{"formula": "BiBrF2", "sg": "Aem2", "xc": "HSE06 hybrid DFT", "calculated VBM–CBM gap [eV]": 2.56}